Computed values

substrate-free HfO2 film with a thickness of 6 cation layers, cut parallel to the (001) plane of the polar Pca21 crystal, NH-for-O substitution on both sides, 2 per side per 26 Å² cell, polar c-axis, sides named by the as-cut polarization direction; one-shot HSE06 on r2SCAN+rVV10 orbitals and geometries (remark: not checked against measurements; the film left that phase as it relaxed, and what it became depends on the search; sensitive to the arrangement of H; the k-mesh can miss a band edge); ionisation energy (polarization's positive face) 5.53 eV; ionisation energy (polarization's negative face) 5.53 eV; electron affinity (polarization's positive face) 1.08 eV; electron affinity (polarization's negative face) 1.08 eV; calculated band gap (counting any surface states) 4.45 eV